Computed values

We ran ωB97X-D3(BJ) on gaseous AsCl2(SH)⁺ (doublet, cation of: dichloro(sulfanyl)arsine) and found that its min. As-Cl distance (centre to ligand) is 2.077 Å, its maximum centre-to-ligand As–Cl distance is 2.087 Å, its distance between As and S is 2.160 Å, its ∠Cl–As–Cl is 109 °, its smallest Cl–As–S valence angle is 106 ° and its max. bond angle Cl-As-S is 111 °.

We ran ωB97X-D3(BJ) on gaseous AsCl3⁻ (doublet, anion of: arsenic trichloride) and found that its min. As-Cl distance (centre to ligand) is 2.190 Å, its maximum centre-to-ligand As–Cl distance is 2.449 Å, its smallest Cl–As–Cl valence angle is 92 ° and its max. bond angle Cl-As-Cl is 176 °.

When gaseous AsCl2Br⁻ (doublet, anion of: bromodichloroarsine) is calculated with ωB97X-D3(BJ), the min. As-Cl distance (centre to ligand) is 2.187 Å, the maximum centre-to-ligand As–Cl distance is 2.413 Å, the distance between As and Br is 2.644 Å, the smallest Br–As–Cl valence angle is 92 °, the max. bond angle Br-As-Cl is 176 ° and the ∠Cl–As–Cl is 92 °.